compound  space group  system  theory  remark  surface formation energy [J/m²]  experimental value
Ca2N  R-3m  (11-20) surface, 5.3 Å film  PBE  -  1.08  -
MgZnPI  P3m1  (11-20) surface, 4.3 Å film  PBE  doubtful: it includes the strain energy of another functional's geometry  0.25  -
NbAs (niobium arsenide)  I41md  (110) surface, 6.1 Å thick film  MACE-MPA-0 (machine-learned potential)  -  1.69  -
bcc potassium(110)  -  14.8 Å thick film  PBE  -  0.10  K (bcc, Im-3m): mean surface energy 0.149 J/m²
Au1 In1 Sn1(11-20)  P3m1  9.4 Å thick film  PBE  -  0.46  -
orthorhombic platinum silicide(001)  -  9.0 Å thick film  r2SCAN  -  1.62  -
ordered TiPtGe0.5Si0.5(11-20)  R3m  4.2 Å thick film  PBEsol  -  2.09  -
B19 WIr(100)  -  4.4 Å thick film  r2SCAN  -  2.70  -
ordered Mg0.5Zn0.5O(010)  Pmc21  5.7 Å thick film  LDA  doubtful: it includes the strain energy of another functional's geometry  1.09  -
In1 N4 Sc2 Y1(100)  I4/mmm  4.6 Å thick film  PET-OMAD-S (machine-learned potential)  -  0.95  -
Sn3STe2  P-3m1  (10-10) surface, 7.5 Å film  MACE-MPA-0 (machine-learned potential)  -  0.23  -
ordered TlCl0.5Br0.5(11-20)  R-3m  9.1 Å thick film  PBEsol  -  0.14  -
B1 cesium chloride(001)  -  13.8 Å thick film  PBE+D3(BJ)  doubtful: it includes the strain energy of another functional's geometry  0.18  -
Al3 Ni1 Pt1(11-20)  P3m1  4.2 Å thick film  PBE  -  1.51  -
Ag1 Cu1(11-20)  R-3m  9.6 Å thick film  EAM (force field)  -  1.27  -
Cs2IrCl6 (cesium hexachloroiridate(IV))  Fm-3m  (111) surface, 11.7 Å thick film  PBEsol  -  0.08  -
Mg2SSe  R-3m  (11-20) surface, 7.5 Å film  PBEsol  -  0.83  -
C54 TiSi2  Fddd  (010) surface, 10.2 Å film  PBEsol  -  2.21  -
B11 TiCu(100)  -  7.7 Å thick film  PBE  doubtful: it includes the strain energy of another functional's geometry  1.98  -
ordered Ta0.25Nb0.75N(11-20)  P-6m2  4.4 Å thick film  SevenNet-0 (machine-learned potential)  -  1.56  -
Hg3 In1(100)  Pmmn  11.4 Å thick film  PET-OMAD-S (machine-learned potential)  -  0.30  -
chalcopyrite lithium indium telluride(110)  -  11.5 Å thick film  PBE  -  0.28  -
Al3 Ta1 Ti2(110)  Pmmm  9.2 Å thick film  MACE-MPA-0 (machine-learned potential)  -  1.68  -
delafossite CuGaO2  R-3m  (11-20) surface, 8.9 Å film  CHGNet 0.3.0 (machine-learned potential)  -  0.59  -